{"compound": "monoclinic Hf0.5Zr0.5O2, space group P21/c, doped with yttrium (6.25% of cation sites) and containing 1.56% compensating oxygen vacancies", "system": "film constrained in plane to the (001) net of the polar phase, biaxially strained by +3%, own lowest-energy orientation, alloy modeled by one Hf15Zr15Y2O63 SQS", "method": "r2SCAN+rVV10", "Q_Bader(Y), mean [e]": 2.25, "Q_Bader(Hf), mean [e]": 2.72, "Q_Bader(Zr), mean [e]": 2.68, "Q_Bader(O), mean [e]": -1.36}
{"compound": "monoclinic ZrO2, space group P21/c, doped with yttrium (6.25% of cation sites) and containing 1.56% compensating oxygen vacancies", "system": "film constrained in plane to the (111) net of the polar phase, biaxially strained by +1%, own lowest-energy orientation, alloy modeled by one Zr30Y2O63 SQS", "method": "r2SCAN+rVV10", "Q_Bader(Y), mean [e]": 2.24, "Q_Bader(Zr), mean [e]": 2.67, "Q_Bader(O), mean [e]": -1.34}
{"compound": "polar orthorhombic (Pca21) Hf0.5Zr0.5O2 with Y on 12.5% of the cation sites and compensating vacancies on 3.12% of the O sites", "system": "(111) film at 0% biaxial strain, one quasi-random Hf14Zr14Y4O62 cell", "method": "r2SCAN+rVV10", "Q_Bader(Y), mean [e]": 2.25, "Q_Bader(Hf), mean [e]": 2.72, "Q_Bader(Zr), mean [e]": 2.68, "Q_Bader(O), mean [e]": -1.37}